Computed values

SrSi7N10 (Pc), Si on the N site (SiN), Wyckoff position 2a (0.2, 0.16, 0.33) by r2SCAN with HSE06 band edges (remark: further charges may be stable) => unpaired-electron count n_unp at a net charge of +3 0.00, unpaired-electron count n_unp at a net charge of +2 1, unpaired-electron count n_unp at a net charge of +1 0.00, unpaired-electron count n_unp at a net charge of 0 1, unpaired-electron count n_unp at a net charge of -1 0.00